Simulation summary

At the r2SCAN+rVV10 level, orthorhombic CaAu2SnS4 [I222] shows a calcium electric field gradient (Vzz) of -2.96 ×10²¹ V/m², a (Vxx − Vyy)/Vzz at the Ca site of 0.10, an absolute value of the nuclear quadrupole coupling constant of calcium of 2.92 MHz, a highest NQR transition frequency for Ca of 0.624 MHz, a tin electric field gradient (Vzz) of -4.51 ×10²¹ V/m² and a (Vxx − Vyy)/Vzz at the Sn site of 0.57.
At the r2SCAN+rVV10 level, TlHgScBr6 [P312] shows a bromine electric field gradient (Vzz) of -16.2 ×10²¹ V/m², a (Vxx − Vyy)/Vzz at the Br site of 0.42, an absolute value of the nuclear quadrupole coupling constant of bromine of 121 MHz and a highest NQR transition frequency for Br of 62.0 MHz.
At the DFT (r2SCAN) level, monoclinic K2HfCl2F4 [C2/m] shows a potassium electric field gradient (Vzz) of 1.25 ×10²¹ V/m², a (Vxx − Vyy)/Vzz at the K site of 0.49, an absolute value of the nuclear quadrupole coupling constant of potassium of 1.82 MHz, a highest NQR transition frequency for K of 0.947 MHz, a hafnium electric field gradient (Vzz) of 40.8 ×10²¹ V/m² and a (Vxx − Vyy)/Vzz at the Hf site of 0.36.
At the r2SCAN+U level, orthorhombic FeP4O12 [Pnma] shows an iron electric field gradient (Vzz) of -0.70 ×10²¹ V/m² and a (Vxx − Vyy)/Vzz at the Fe site of 0.40.
At the r2SCAN+U+rVV10 level, KLiFe2I8 [C2/m] shows a potassium electric field gradient (Vzz) of -1.13 ×10²¹ V/m², a (Vxx − Vyy)/Vzz at the K site of 0.66, an absolute value of the nuclear quadrupole coupling constant of potassium of 1.65 MHz, a highest NQR transition frequency for K of 0.881 MHz, a lithium electric field gradient (Vzz) of 0.028 ×10²¹ V/m² and a (Vxx − Vyy)/Vzz at the Li site of 0.59.
At the DFT (r2SCAN) level, monoclinic lead phosphate (Pb3(PO4)2) [C2/c] shows a phosphorus electric field gradient (Vzz) of -0.84 ×10²¹ V/m² and a (Vxx − Vyy)/Vzz at the P site of 0.35.
According to DFT (r2SCAN), orthorhombic Sc2Co3 [Immm] has a scandium electric field gradient (Vzz) of -3.04 ×10²¹ V/m², a (Vxx − Vyy)/Vzz at the Sc site of 0.65, an absolute value of the nuclear quadrupole coupling constant of scandium of 16.2 MHz and a highest NQR transition frequency for Sc of 3.31 MHz.
According to r2SCAN+rVV10, monoclinic NaW2O2F9 [P2/c] has an oxygen electric field gradient (Vzz) of -5.11 ×10²¹ V/m², a (Vxx − Vyy)/Vzz at the O site of 0.09, an absolute value of the nuclear quadrupole coupling constant of oxygen of 3.16 MHz and a highest NQR transition frequency for O of 0.948 MHz.
According to DFT (r2SCAN), orthorhombic HfTiMn [Imma] has a hafnium electric field gradient (Vzz) of 4.73 ×10²¹ V/m², a (Vxx − Vyy)/Vzz at the Hf site of 0.50, an absolute value of the nuclear quadrupole coupling constant of hafnium of 386 MHz, a highest NQR transition frequency for Hf of 80.5 MHz, a titanium electric field gradient (Vzz) of 1.05 ×10²¹ V/m² and a (Vxx − Vyy)/Vzz at the Ti site of 0.25.
According to DFT (r2SCAN), tetragonal Ca3SnS4 [P4/mmm] has a tin electric field gradient (Vzz) of 5.80 ×10²¹ V/m² and a (Vxx − Vyy)/Vzz at the Sn site of 0.00.
According to r2SCAN+U, orthorhombic MgVO3 [Cmcm] has a magnesium electric field gradient (Vzz) of -0.186 ×10²¹ V/m², a (Vxx − Vyy)/Vzz at the Mg site of 0.14, an absolute value of the nuclear quadrupole coupling constant of magnesium of 0.893 MHz, a highest NQR transition frequency for Mg of 0.267 MHz, a vanadium electric field gradient (Vzz) of 7.81 ×10²¹ V/m² and a (Vxx − Vyy)/Vzz at the V site of 0.06.
According to r2SCAN+U+rVV10, Ag2MnSnCl6 [R-3] has a silver electric field gradient (Vzz) of 3.82 ×10²¹ V/m², a (Vxx − Vyy)/Vzz at the Ag site of 0.00, a manganese electric field gradient (Vzz) of -0.07 ×10²¹ V/m², a (Vxx − Vyy)/Vzz at the Mn site of 0.03, an absolute value of the nuclear quadrupole coupling constant of manganese of 0.561 MHz and a highest NQR transition frequency for Mn of 0.168 MHz.
At the r2SCAN+rVV10 level, orthorhombic RbH2Cl [Pmmn] shows a rubidium electric field gradient (Vzz) of 3.99 ×10²¹ V/m², a (Vxx − Vyy)/Vzz at the Rb site of 0.02, an absolute value of the nuclear quadrupole coupling constant of rubidium of 12.9 MHz, a highest NQR transition frequency for Rb of 6.44 MHz, a hydrogen electric field gradient (Vzz) of 3.18 ×10²¹ V/m² and a (Vxx − Vyy)/Vzz at the H site of 0.01.
At the r2SCAN+rVV10 level, K2PdTeSe [Imm2] shows a potassium electric field gradient (Vzz) of 1.25 ×10²¹ V/m², a (Vxx − Vyy)/Vzz at the K site of 0.44, an absolute value of the nuclear quadrupole coupling constant of potassium of 1.82 MHz, a highest NQR transition frequency for K of 0.939 MHz, a tellurium electric field gradient (Vzz) of -32.9 ×10²¹ V/m² and a (Vxx − Vyy)/Vzz at the Te site of 0.18.
According to DFT (r2SCAN), monoclinic Mg3Zr2TiN6 [C2/m] has a zirconium electric field gradient (Vzz) of 2.12 ×10²¹ V/m², a (Vxx − Vyy)/Vzz at the Zr site of 0.20, an absolute value of the nuclear quadrupole coupling constant of zirconium of 9.02 MHz, a highest NQR transition frequency for Zr of 2.69 MHz, a titanium electric field gradient (Vzz) of -1.45 ×10²¹ V/m² and a (Vxx − Vyy)/Vzz at the Ti site of 0.59.
At the r2SCAN+rVV10 level, monoclinic Cs2Rb3TlI6 [C2/m] shows a cesium electric field gradient (Vzz) of 0.90 ×10²¹ V/m², a (Vxx − Vyy)/Vzz at the Cs site of 0.94, an absolute value of the nuclear quadrupole coupling constant of cesium of 0.075 MHz, a highest NQR transition frequency for Cs of 0.014 MHz, a thallium electric field gradient (Vzz) of 1.48 ×10²¹ V/m² and a (Vxx − Vyy)/Vzz at the Tl site of 0.76.
According to r2SCAN+rVV10, Rb2UO2Se2 [C2/m] has a rubidium electric field gradient (Vzz) of -0.47 ×10²¹ V/m², a (Vxx − Vyy)/Vzz at the Rb site of 0.46, an absolute value of the nuclear quadrupole coupling constant of rubidium of 1.52 MHz, a highest NQR transition frequency for Rb of 0.784 MHz, a uranium electric field gradient (Vzz) of 43.2 ×10²¹ V/m² and a (Vxx − Vyy)/Vzz at the U site of 0.56.
According to DFT (r2SCAN), monoclinic CdTi(PO4)2 [C2/m] has a phosphorus electric field gradient (Vzz) of -2.72 ×10²¹ V/m² and a (Vxx − Vyy)/Vzz at the P site of 0.22.
According to DFT (r2SCAN), Mn4AuS8 [F-43m] has a gold electric field gradient (Vzz) of 0.00 ×10²¹ V/m², a manganese electric field gradient (Vzz) of -0.86 ×10²¹ V/m², a (Vxx − Vyy)/Vzz at the Mn site of 0.00, an absolute value of the nuclear quadrupole coupling constant of manganese of 6.86 MHz and a highest NQR transition frequency for Mn of 2.06 MHz.
According to DFT (r2SCAN), hexagonal LaZrGe3 [P63/mmc] has a lanthanum electric field gradient (Vzz) of 3.61 ×10²¹ V/m², a (Vxx − Vyy)/Vzz at the La site of 0.00, an absolute value of the nuclear quadrupole coupling constant of lanthanum of 18.0 MHz, a highest NQR transition frequency for La of 3.85 MHz, a zirconium electric field gradient (Vzz) of -4.00 ×10²¹ V/m² and a (Vxx − Vyy)/Vzz at the Zr site of 0.00.
At the r2SCAN+rVV10 level, AlPSe4 [C2/c] shows an aluminum electric field gradient (Vzz) of -0.70 ×10²¹ V/m², a (Vxx − Vyy)/Vzz at the Al site of 0.68, an absolute value of the nuclear quadrupole coupling constant of aluminum of 2.46 MHz, a highest NQR transition frequency for Al of 0.688 MHz, a phosphorus electric field gradient (Vzz) of 0.59 ×10²¹ V/m² and a (Vxx − Vyy)/Vzz at the P site of 0.28.
At the DFT (r2SCAN) level, monoclinic IrZn [C2/m] shows a zinc electric field gradient (Vzz) of -5.11 ×10²¹ V/m², a (Vxx − Vyy)/Vzz at the Zn site of 0.23, an absolute value of the nuclear quadrupole coupling constant of zinc of 15.1 MHz and a highest NQR transition frequency for Zn of 4.48 MHz.
At the DFT (r2SCAN) level, tetragonal Ta6MoFe [I4/mmm] shows a molybdenum electric field gradient (Vzz) of -8.06 ×10²¹ V/m², a (Vxx − Vyy)/Vzz at the Mo site of 0.00, an absolute value of the nuclear quadrupole coupling constant of molybdenum of 4.29 MHz and a highest NQR transition frequency for Mo of 1.29 MHz.
According to DFT (r2SCAN), LiCa7Ge3H3 [Pnma] has a lithium electric field gradient (Vzz) of -0.25 ×10²¹ V/m², a (Vxx − Vyy)/Vzz at the Li site of 0.65, an absolute value of the nuclear quadrupole coupling constant of lithium of 0.242 MHz and a highest NQR transition frequency for Li of 0.129 MHz.